Computed values

With PBEsol, we obtain for a (111)-oriented surface of L12 NbRu3 (Pm-3m) (6.7 Å slab) an average DOS within approximately ±0.2 eV of the Fermi level of 1.325 states/eV per atom.
Calculations on the (110) surface of MnFePdSi (F-43m) (4.1 Å film) with RPBE yield an average DOS within approximately ±0.2 eV of the Fermi level of 0.797 states/eV per atom, a spin polarisation near the Fermi level of -34.88 % and a largest local spin magnetic moment μ_spin of 3.907 μ_B.
Calculations on a (001)-oriented surface of CuS (Cmcm) (21.1 Å slab) with PBE yield an average DOS within approximately ±0.2 eV of the Fermi level of 0.224 states/eV per atom.
Calculations on a (100)-oriented surface of Co2ZrSi2 (I4/mmm) (3.7 Å slab) with vdW-DF2 yield an average DOS within approximately ±0.2 eV of the Fermi level of 0.888 states/eV per atom.
With PBE, we obtain for Hf2TaC3 (I4/mmm) an average DOS within approximately ±0.2 eV of the Fermi level of 0.219 states/eV per atom.
Calculations on a (100)-oriented surface of PtPdGeSi (Pmn21) (5.4 Å slab) with PBE yield an average DOS within approximately ±0.2 eV of the Fermi level of 0.450 states/eV per atom.
With PBEsol, we obtain for a slab cut parallel to the (010) plane of Fe2Co (~8 Å slab cut parallel to {110} of the cubic parent structure, with Ru occupying the outermost Fe sites) an average DOS within approximately ±0.2 eV of the Fermi level of 1.297 states/eV per atom, a spin polarisation near the Fermi level of -6.97 % and a largest local spin magnetic moment μ_spin of 2.332 μ_B.
Calculations on a (110)-oriented surface of L21 MgNi2Sn (6.6 Å slab) with revPBE yield an average DOS within approximately ±0.2 eV of the Fermi level of 0.627 states/eV per atom.
With PBE, we obtain for L12 MnNi3 an average DOS within approximately ±0.2 eV of the Fermi level of 1.008 states/eV per atom, a spin polarisation near the Fermi level of 0.69 % and a largest local spin magnetic moment μ_spin of 3.241 μ_B. As measured, it has an ordered moment of 3.18 μB (powder, for Mn, ordered, W = 0.905, neutron diffraction).
With rVV10, we obtain for a 2D sheet of TaSTe (R3m) (2 layers thick) an average DOS within approximately ±0.2 eV of the Fermi level of 0.981 states/eV per atom.
Calculations on a (111)-oriented surface of Be3Mn (Pm-3m) (5.6 Å slab) with LDA yield an average DOS within approximately ±0.2 eV of the Fermi level of 0.740 states/eV per atom and a largest local spin magnetic moment μ_spin of 0.001 μ_B.
Calculations on the (110) surface of VTaC2 (P4/mmm) (4.4 Å film) with r2SCAN yield an average DOS within approximately ±0.2 eV of the Fermi level of 0.459 states/eV per atom.
Calculations on VSiC2 (P3m1) with r2SCAN yield an average DOS within approximately ±0.2 eV of the Fermi level of 0.377 states/eV per atom.
With LDA, we obtain for a 2D sheet of CuGaSTe (Pm) (2 layers thick) an average DOS within approximately ±0.2 eV of the Fermi level of 0.472 states/eV per atom.
Calculations on a (11-20)-oriented surface of ordered Ge2.5Si0.5C (P3m1) (5.4 Å slab) with PBEsol yield an average DOS within approximately ±0.2 eV of the Fermi level of 0.425 states/eV per atom.
With PBE+D3(BJ), we obtain for a 2D sheet of AlNbTe4 (P2/m) (1 monolayer) (remark: doubtful) an average DOS within approximately ±0.2 eV of the Fermi level of 0.370 states/eV per atom.
Calculations on a (010)-oriented surface of Hf2CN (Pmmn) (9.1 Å slab) with PBEsol yield an average DOS within approximately ±0.2 eV of the Fermi level of 0.147 states/eV per atom.
Calculations on a (010)-oriented surface of CuAl3 (C2/m) (5.6 Å slab) with r2SCAN (remark: doubtful) yield an average DOS within approximately ±0.2 eV of the Fermi level of 0.374 states/eV per atom.
Calculations on a (001)-oriented surface of Au2AgSn (Cmcm) (4.9 Å slab) with LDA (remark: doubtful) yield an average DOS within approximately ±0.2 eV of the Fermi level of 0.389 states/eV per atom.
With r2SCAN, we obtain for a (110) film of MnCo2Si (about 8 Å thick, with Fe for the outermost Co) an average DOS within approximately ±0.2 eV of the Fermi level of 0.748 states/eV per atom, a spin polarisation near the Fermi level of -22.74 % and a largest local spin magnetic moment μ_spin of 3.281 μ_B.
Calculations on PbCrO4 (Cmmm) with PBEsol yield an average DOS within approximately ±0.2 eV of the Fermi level of 0.409 states/eV per atom, a spin polarisation near the Fermi level of 98.01 % and a largest local spin magnetic moment μ_spin of 1.935 μ_B.
Calculations on a (001)-oriented surface of B1 ZrC (14.0 Å slab) with WC yield an average DOS within approximately ±0.2 eV of the Fermi level of 0.166 states/eV per atom.
Calculations on the (110) surface of ZrTiN2 (P4/mmm) (6.6 Å film) with BLYP yield an average DOS within approximately ±0.2 eV of the Fermi level of 0.426 states/eV per atom.
With LDA, we obtain for a (110)-oriented surface of CrFeCoZn (F-43m) (8.2 Å slab) (remark: doubtful) an average DOS within approximately ±0.2 eV of the Fermi level of 1.194 states/eV per atom, a spin polarisation near the Fermi level of -17.64 % and a largest local spin magnetic moment μ_spin of 2.955 μ_B.
Calculations on a (110)-oriented surface of TaMn2Al (Fm-3m) (8.4 Å slab) with LDA yield an average DOS within approximately ±0.2 eV of the Fermi level of 1.003 states/eV per atom, a spin polarisation near the Fermi level of -41.26 % and a largest local spin magnetic moment μ_spin of 2.206 μ_B.
Calculations on a (100)-oriented surface of LiFeP (P4/nmm) (3.7 Å slab) with PBEsol (remark: doubtful) yield an average DOS within approximately ±0.2 eV of the Fermi level of 1.025 states/eV per atom.
Calculations on a (100)-oriented surface of Li2Mg (Cmcm) (12.2 Å slab) with PBE yield an average DOS within approximately ±0.2 eV of the Fermi level of 0.621 states/eV per atom.
With PBEsol, we obtain for a (001)-oriented surface of FeB-type YNi (11.0 Å slab) an average DOS within approximately ±0.2 eV of the Fermi level of 0.668 states/eV per atom.
With PBE, we obtain for the (100) surface of MoMn (Cmmm) (9.3 Å film) an average DOS within approximately ±0.2 eV of the Fermi level of 0.991 states/eV per atom, a spin polarisation near the Fermi level of -2.56 % and a largest local spin magnetic moment μ_spin of 3.568 μ_B.
With PBEsol, we obtain for a slab cut parallel to the (0001) plane of Ni2In3 (thickness ≈ 10 Å, Al substituted for the outermost In) an average DOS within approximately ±0.2 eV of the Fermi level of 0.339 states/eV per atom.
With optB88-vdW, we obtain for a 2D sheet of PtSeTe (P3m1) (2 layers thick) an average DOS within approximately ±0.2 eV of the Fermi level of 0.219 states/eV per atom.
With LDA, we obtain for Ti2TaW3 (P3m1) an average DOS within approximately ±0.2 eV of the Fermi level of 1.092 states/eV per atom.